r²SCAN with HSE06 band edges predicts that P(F) in rhombohedral YOF (space group R-3m) (remark: an unsure finite-size correction; the host's gap may be too narrow) has a (+6/+4) transition level above the valence band of 1.97 eV.
HSE06 predicts that interstitial Ar in rutile GeO2 (space group P42/mnm) (remark: the carriers may be the host's own; a lower state may be missing; the guest may have taken a host atom's site; the host's gap may be too narrow; this method missed its lab check) has a (+2/0) transition level above the valence band of 2.20 eV and a (+2/0) transition level below the conduction band of 1.58 eV.
r2SCAN gives a Nb(Hf)-V(O) pair in m-HfO2 (most stable geometry for each charge state) (remark: not checked against measurements) a (0/-1) acceptor level above the valence band of 3.86 eV, a pressure coefficient of the energy separation from the VBM up to the (0/-1) level of 23 meV/GPa and a linear pressure coefficient of E_CBM − ε(0/-1) of -18 meV/GPa.
HSE06 predicts that Rh on Hf's site in HfZrO4 (space group Pc) (net spin 0 μB at charge -3 and 1 μB at charge -4, in a metastable form at charge -3) (remark: it has rearranged away from the named sites; one charge is never the lowest (negative U)) has a (-3/-4) transition level above the valence band of 4.75 eV and a (-3/-4) transition level below the conduction band of 0.87 eV.
DD-r²SCAN predicts that interstitial Ni in zinc-blende GaAs (space group F-43m) (in its lowest form at each charge) has a (+1/0) donor level above the valence band of 0.36 eV, a pressure coefficient of the energy separation from the VBM up to the (+1/0) level of 0 meV/GPa and a linear pressure coefficient of E_CBM − ε(+1/0) of 113 meV/GPa.
r2SCAN predicts that a Ge(Zr)-Mg(Zr) pair in monoclinic ZrO2 (most stable geometry for each charge state) (remark: the pair may not be bound; its two charges lie on unlike sites or axes; not checked against measurements) has a (-2/-4) transition level above the valence band of 3.33 eV, a pressure coefficient of the energy separation from the VBM up to the (-2/-4) level of 49 meV/GPa and a linear pressure coefficient of E_CBM − ε(-2/-4) of -48 meV/GPa.
r2SCAN predicts that a Mo(In)-N(O) pair in bixbyite In2O3 (most stable geometry for each charge state) (remark: its two charges lie on unlike sites or axes; one charge would lose its carrier to a band; not checked against measurements) has a (+2/+1) double donor level above the valence band of 1.67 eV, a pressure coefficient of the energy separation from the VBM up to the (+2/+1) level of -14 meV/GPa and a linear pressure coefficient of E_CBM − ε(+2/+1) of 47 meV/GPa.
r²SCAN with HSE06 band edges predicts that Pd(i) in cubic Dy2O3 (remark: a lower state may be missing; less sure for a partly filled d or f shell; an unsure finite-size correction; the host's gap may be too narrow) has a (+4/+3) transition level above the valence band of 0.80 eV, a (+4/+3) transition level below the conduction band of 4.66 eV, a (+3/+2) triple donor level above the valence band of 1.22 eV and a (+3/+2) triple donor level below the conduction band of 4.23 eV.
DD-r²SCAN predicts that B on Si's site next to a vacancy of N in beta-Si3N4 (space group P63/m) (on the N site with 3 Si neighbours at a mean 1.73 Å, net spin 1 μB at charge -1 and 0 μB at charge -2) (remark: one charge is never the lowest (negative U); the pair isn't bound at some charges) has a (-1/-2) double acceptor level above the valence band of 5.23 eV and a (-1/-2) double acceptor level below the conduction band of 1.72 eV.
DD-r²SCAN gives a B(Si)-Pt(Si) pair in Si (most stable geometry for each charge state) a (0/-1) acceptor level above the valence band of 0.73 eV, a pressure coefficient of the energy separation from the VBM up to the (0/-1) level of -8 meV/GPa and a linear pressure coefficient of E_CBM − ε(0/-1) of -9 meV/GPa.
r2SCAN predicts that a Be(Al)-Ge(Al) pair in AlN (most stable geometry for each charge state) (remark: the pair may not be bound; its two charges lie on unlike sites or axes; not checked against measurements) has a (0/-2) transition level above the valence band of 4.61 eV, a pressure coefficient of the energy separation from the VBM up to the (0/-2) level of 29 meV/GPa and a linear pressure coefficient of E_CBM − ε(0/-2) of 13 meV/GPa.
dielectric-dependent range-separated hybrid r²SCAN gives Ru on N's site in free-standing monolayer h-BN (remark: such values missed their lab check) a (+1/0) donor level above the valence band of 2.10 eV, a CTL (+1/0) w.r.t. vacuum of -5.75 eV, a (0/-1) acceptor level above the valence band of 5.16 eV and a CTL (0/-1) w.r.t. vacuum of -2.69 eV.